Relaxed structures from a DFT study of a free-standing 2.8 nm thick (001) film of Al3Zr (I4/mmm); D023 structure, 19 atomic layers, both faces Al-terminated and cut 2.14 Å above the next Al/Zr layer

They can include metastable forms, forms that only their symmetry keeps from distorting, and reference structures, such as a clean host or a free molecule. Many lattices were held, and may come from another functional.

A film (20 Al and 6 Zr atoms), relaxed in PBEsol:
26
Lattice="3.998 0 0 0 3.998 0 0 0 40.8" pbc="T T F"
Al 1.999 0 7.642
Al 0 1.999 7.642
Al 1.999 1.999 9.73
Zr 0 0 9.775
Al 1.999 0 11.831
Al 0 1.999 11.831
Zr 0 0 13.856
Al 1.999 1.999 13.989
Al 1.999 0 16.11
Al 0 1.999 16.11
Al 0 0 18.264
Zr 1.999 1.999 18.362
Al 1.999 0 20.4
Al 0 1.999 20.4
Zr 1.999 1.999 22.438
Al 0 0 22.536
Al 1.999 0 24.69
Al 0 1.999 24.69
Al 1.999 1.999 26.811
Zr 0 0 26.944
Al 1.999 0 28.969
Al 0 1.999 28.969
Zr 0 0 31.025
Al 1.999 1.999 31.07
Al 1.999 0 33.158
Al 0 1.999 33.158

A film (20 Al and 6 Zr atoms), relaxed in r2SCAN:
26
Lattice="3.998 0 0 0 3.998 0 0 0 40.8" pbc="T T F"
Al 1.999 0 7.637
Al 0 1.999 7.637
Al 1.999 1.999 9.723
Zr 0 0 9.772
Al 1.999 0 11.834
Al 0 1.999 11.834
Zr 0 0 13.854
Al 1.999 1.999 14.003
Al 1.999 0 16.107
Al 0 1.999 16.107
Al 0 0 18.255
Zr 1.999 1.999 18.358
Al 1.999 0 20.4
Al 0 1.999 20.4
Zr 1.999 1.999 22.442
Al 0 0 22.545
Al 1.999 0 24.693
Al 0 1.999 24.693
Al 1.999 1.999 26.797
Zr 0 0 26.946
Al 1.999 0 28.966
Al 0 1.999 28.966
Zr 0 0 31.028
Al 1.999 1.999 31.077
Al 1.999 0 33.163
Al 0 1.999 33.163
